r2SCAN gives an O atom (bonded to 2 In and 1 Zn; to 3 In and 1 Zn without the defect; 2.57 Å from the defect) at an O vacancy holding one H (charge -1; as H on metal; the missing O was bonded to 2 In and 1 Ga; nearest metals Ga at 1.9 Å, In at 2.2 Å, In at 2.5 Å, In at 3.5 Å and In at 3.7 Å) in In-Ga-Zn oxide (amorphous, 3:1:1 metal atomic ratio) (remark: such values missed their lab check; a learned potential made the glass; it may ionize in a larger cell; metals trap two of the electrons, and in HSE06 such forms are almost never as stable as charge +1) a C_Q(¹⁷O) of 2.55 MHz and an EFG asymmetry parameter η of 0.29.

r²SCAN with semicore states gives an O atom (bonded to 1 In, 1 Ga and 1 Zn at 1.88 to 2.13 Å) in amorphous InGaZnO₄ (a-InGaZnO₄) (defect-free quenched configuration #7) (remark: such values missed their lab check; a learned potential made the glass) a C_Q(¹⁷O) of 4.28 MHz.

LAK on r²SCAN geometries gives an O atom (bonded to 3 In and 1 Ga; 2.50 Å from the defect) at interstitial H (charge +1; as a hydroxyl; nearest metals Ga at 2.4 Å, Zn at 2.5 Å, In at 2.5 Å, Zn at 2.7 Å and In at 2.7 Å) in amorphous In-Ga-Zn oxide (In:Ga:Zn = 4:2:3) (remark: such values missed their lab check; a learned potential made the glass; the sign means little, as η is near 1) a C_Q(¹⁷O) of -2.83 MHz.

r2SCAN predicts that an O atom (bonded to 1 In and 2 Ga; 3.76 Å from the defect) at an O vacancy holding two H (charge +2; as one H on metal and a hydroxyl; the missing O was bonded to 4 In; nearest metals In at 2.0 Å, In at 2.3 Å, In at 2.4 Å, In at 2.7 Å and In at 3.6 Å) in In-Ga-Zn oxide (amorphous, 2:1:1 metal atomic ratio) (remark: such values missed their lab check; a learned potential made the glass) has a C_Q(¹⁷O) of 3.94 MHz and an EFG asymmetry parameter η of 0.23.

LAK on r²SCAN geometries predicts that an O atom (bonded to 1 In, 1 Ga and 2 Zn; 2.97 Å from the defect) at interstitial H (charge -1; as H on metal; nearest metals In at 1.8 Å, Zn at 2.0 Å, In at 2.8 Å, Ga at 2.9 Å and Zn at 3.2 Å) in In-Ga-Zn oxide (amorphous, 1:3:2 metal atomic ratio) (remark: such values missed their lab check; a learned potential made the glass; usually not the lowest form at this charge) has a C_Q(¹⁷O) of 2.90 MHz.

HSE06 on r²SCAN geometries gives an O atom (bonded to 4 In; 1.81 Å from the defect) at an O vacancy holding one H (charge -1; as H on metal; the missing O was bonded to 4 In; nearest metals Ga at 1.7 Å, In at 1.7 Å, In at 1.8 Å, In at 3.2 Å and Zn at 3.6 Å) in In-Ga-Zn oxide (amorphous, 4:1:1 metal atomic ratio) (remark: such values missed their lab check; a learned potential made the glass; it may ionize in a larger cell; metals trap two of the electrons, and in HSE06 such forms are almost never as stable as charge +1) a C_Q(¹⁷O) of -3.22 MHz.

r2SCAN predicts that an O atom (bonded to 2 In and 1 Ga; to 3 In and 1 Ga without the defect; 3.72 Å from the defect) at interstitial H (charge +1; as a hydroxyl; nearest metals In at 2.3 Å, Ga at 2.6 Å, In at 2.6 Å, In at 2.7 Å and Ga at 2.9 Å) in In-Ga-Zn oxide (amorphous, 2:2:1 metal atomic ratio) (remark: such values missed their lab check; a learned potential made the glass) has a C_Q(¹⁷O) of 5.14 MHz and an EFG asymmetry parameter η of 0.26.

r2SCAN predicts that an O atom (bonded to 2 In and 1 Ga; 2.12 Å from the defect) at interstitial H (charge +1; as a hydroxyl; nearest metals Ga at 2.5 Å, In at 2.7 Å, Ga at 2.9 Å, Ga at 3.2 Å and In at 3.2 Å) in a-In-Ga-O (cation ratio In:Ga = 3:1) (remark: such values missed their lab check; a learned potential made the glass) has a C_Q(¹⁷O) of 3.88 MHz and an EFG asymmetry parameter η of 0.20.

HSE06 on r²SCAN geometries gives an O atom (bonded to 2 In, 1 Ga and 1 Zn; 2.84 Å from the defect) at an O vacancy holding one H (charge +1; as H on metal; the missing O was bonded to 3 Ga; nearest metals Ga at 1.7 Å, Ga at 2.7 Å, Zn at 3.2 Å, Ga at 3.3 Å and Zn at 3.5 Å) in In-Ga-Zn oxide (amorphous, 1:2:1 metal atomic ratio) (remark: such values missed their lab check; a learned potential made the glass; the sign means little, as η is near 1) a C_Q(¹⁷O) of 2.67 MHz.

HSE06 on r²SCAN geometries gives an O atom (bonded to 1 In and 2 Zn at 1.94 to 2.17 Å) in amorphous In-Ga-Zn oxide (In:Ga:Zn = 1:1:2) (defect-free, quenched sample 1) (remark: such values missed their lab check; a learned potential made the glass) a C_Q(¹⁷O) of 4.56 MHz.

r2SCAN gives an O atom (bonded to 2 In and 1 Zn; 3.45 Å from the defect) at an O vacancy holding one H (charge -1; as H on metal; the missing O was bonded to 2 In and 2 Zn; nearest metals In at 1.3 Å, In at 1.7 Å, In at 2.8 Å, Zn at 3.8 Å and Ga at 3.8 Å) in amorphous In-Ga-Zn oxide (In:Ga:Zn = 3:1:2) (remark: such values missed their lab check; a learned potential made the glass; metals trap two of the electrons, and in HSE06 such forms are almost never as stable as charge +1) a C_Q(¹⁷O) of 2.79 MHz and an EFG asymmetry parameter η of 0.51.

r2SCAN gives an O atom (bonded to 3 In and 1 Zn; 1.97 Å from the defect) at an O vacancy (charge +2; the missing O was bonded to 3 In and 1 Zn; nearest metals Zn at 1.9 Å, In at 2.1 Å, In at 2.4 Å, In at 2.9 Å and In at 3.3 Å) in a-In-Zn-O (cation ratio In:Zn = 2:1) (remark: such values missed their lab check; a learned potential made the glass; includes a lasting rearrangement of the glass) a C_Q(¹⁷O) of -2.95 MHz and an EFG asymmetry parameter η of 0.48.

r2SCAN gives an O atom (neighbours Zn at 1.98 Å (which has 4 O), Zn at 1.99 Å (4 O), Zn at 2.06 Å (3 O), In at 2.10 Å (5 O); 2.74 Å from the defect) at an O vacancy (charge 0; the missing O was bonded to 2 In and 2 Zn; nearest metals Zn at 1.6 Å, Zn at 1.8 Å, In at 1.9 Å, In at 2.8 Å and Zn at 2.9 Å) in amorphous In-Zn oxide (In:Zn = 1:3) (remark: such values missed their lab check; a learned potential made the glass; the sign means little, as η is near 1) a C_Q(¹⁷O) of 0.86 MHz and an EFG asymmetry parameter η of 0.89.

HSE06 on r²SCAN geometries gives an O atom (bonded to 1 In and 3 Zn; 3.73 Å from the defect) at interstitial H (charge +1; as a hydroxyl; nearest metals Ga at 2.3 Å, Ga at 2.3 Å, Zn at 2.7 Å, In at 2.8 Å and Zn at 3.0 Å) in In-Ga-Zn oxide (amorphous, 2:1:2 metal atomic ratio) (remark: such values missed their lab check; a learned potential made the glass) a C_Q(¹⁷O) of -3.71 MHz.

r2SCAN predicts that an O atom (bonded to 1 In and 2 Ga; 3.50 Å from the defect) at an O vacancy holding one H (charge -1; as H on metal; the missing O was bonded to 2 In and 1 Ga; nearest metals Ga at 1.8 Å, In at 2.2 Å, In at 2.2 Å, Ga at 3.4 Å and In at 3.5 Å) in In-Ga-Zn oxide (amorphous, 2:3:1 metal atomic ratio) (remark: such values missed their lab check; a learned potential made the glass; it may ionize in a larger cell; metals trap two of the electrons, and in HSE06 such forms are almost never as stable as charge +1; includes a lasting rearrangement of the glass) has a C_Q(¹⁷O) of 5.74 MHz and an EFG asymmetry parameter η of 0.23.

HSE06 on r²SCAN geometries gives an O atom (bonded to 3 Ga; 2.78 Å from the defect) at an O vacancy holding two H (charge +2; as one H on metal and a hydroxyl; the missing O was bonded to 4 Ga; nearest metals Ga at 1.8 Å, Ga at 2.0 Å, Ga at 2.2 Å, Ga at 2.2 Å and Ga at 3.3 Å) in a-In-Ga-O (cation ratio In:Ga = 1:2) (remark: such values missed their lab check; a learned potential made the glass) a C_Q(¹⁷O) of 6.42 MHz.